Calculated properties

tetragonal CoNi2Cu in P4/mmm by HSE06 => near-Fermi-level density of states (DOS, window half-width ≈ 0.2 eV) 0.291 states/eV per atom, near-E_F spin polarization -35.76 %, maximum atom-resolved spin moment 2.268 Bohr magnetons
rhombohedral Ti3Si4C7 in R3m by HSE12s+SOC => calculated min. direct gap 1.999 eV
orthorhombic Cr3C in Immm by HSE06 => atomic volume 9.9 A^3/atom
monoclinic ordered Sn0.25Si0.375Ge0.375 in Pm by BEEF-vdW => lowest Γ-point phonon frequency excluding acoustic modes (imaginary reported as negative) 42.65 1/cm
trigonal Mg2Hf4CN in P-3m1, on the lattice of Mg2Ti4CN by PBEsol => near-Fermi-level density of states (DOS, window half-width ≈ 0.2 eV) 0.716 states/eV per atom
orthorhombic TiRuCN in Pmm2 by MACE-MPA-0 (machine-learned potential) (remark: doubtful: the cell is unstable against strain in DFT) => G_H 80.49 GPa, aggregate Young's modulus Y (VRH) 217.5 GPa, Poisson's ratio (Voigt–Reuss–Hill average) 0.351, longitudinal wave velocity of the polycrystalline aggregate 6.858 km s⁻¹, isotropic aggregate V_S 3.285 km s⁻¹, elastic Debye temperature θ_D 515.0 K
cubic Nb6SnBi in Pm-3 by MACE-MPA-0 (machine-learned potential) => bulk modulus 155 GPa
orthorhombic YZn2Si in Amm2 by r²SCAN => near-Fermi-level density of states (DOS, window half-width ≈ 0.2 eV) 0.291 states/eV per atom
orthorhombic ordered SnSe0.75Te0.25 in Cmmm by HSE06 => calculated E_gap 0.00 eV
monoclinic ordered Cd0.25Hg0.25Zn0.5Te in Cm, -1% uniaxial strain along [100] by HSE06 => longest Cd bond length in the first coordination shell 2.834 Å, average transverse strain 0.261 %
cubic YCuPdIn in F-43m by r²SCAN => mass per unit volume 8.277 g/cc, average nearest-neighbour interatomic distance 2.898 Å, length of lattice vector a 6.693 Å, ⟨d⟩ from the Cu site to its 8 NNs 2.898 Å
orthorhombic ordered Ba0.5Ca0.5IrGe3 in Amm2 by MACE-MPA-0 (machine-learned potential) => bulk modulus 85 GPa
rhombohedral CoIr3Sb4S4 in R3 by MS-PBEl => formation energy per atom -0.38 eV/atom
orthorhombic IrPtAl2 in Cmme by r²SCAN => mass per unit volume 12.87 g/cc, average nearest-neighbour interatomic distance 2.572 Å, length of lattice vector a 5.338 Å, cell parameter along the b axis 8.109 Å, lattice parameter c 5.260 Å, ⟨d⟩ from the Pt site to its 12 NNs 2.752 Å
AlB2-type tantalum diboride, -1% uniaxial strain along [11-20] by HSE06 => calculated E_gap 0.00 eV [experimental value: unstrained TaB2 (P6/mmm): band gap 0 eV (metallic, no gap)]
cubic Ni2Sn in Fd-3m by SevenNet-l3i5 (machine-learned potential) => bulk modulus 141 GPa
YCo in Cmcm, on the lattice of YGe by mBEEF => near-Fermi-level density of states (DOS, window half-width ≈ 0.2 eV) 1.076 states/eV per atom, average Fermi velocity 2.525 10⁵ m/s, near-E_F spin polarization -42.11 %, maximum atom-resolved spin moment 1.481 Bohr magnetons
tetragonal BaAu2BAs in I4mm by PBEsol (remark: without LO-TO splitting) => highest phonon wavenumber at q = 0 (without LO–TO splitting) 667 1/cm
La2SbO2 in I4/mmm by HSE06 => near-Fermi-level density of states (DOS, window half-width ≈ 0.2 eV) 0.141 states/eV per atom
monoclinic AcInTe2 in P21/m by r2SCANh => calculated E_gap 1.94 eV
tetragonal platinous sulfide by PBEsol => elastic constant C44 28.41 GPa, Poisson's ratio (Voigt–Reuss–Hill average) 0.395, longitudinal wave velocity of the polycrystalline aggregate 4.345 km s⁻¹, isotropic aggregate V_S 1.812 km s⁻¹, elastic Debye temperature θ_D 231.5 K
monoclinic Li2HF in C2/m by LDA => calculated E_gap 4.79 eV
cubic ordered InSb0.75As0.25 in Pm-3m by r²SCAN => bulk modulus 59 GPa
tetragonal Nb10ReNi in I4/mmm by PBEsol => near-Fermi-level density of states (DOS, window half-width ≈ 0.4 eV) 0.945 states/eV per atom